Calculated properties

Calculations on SrZn2Sb2 (P-3m1) with r²SCAN+rVV10 yield a G of 17 GPa and a Young's modulus E of 47 GPa.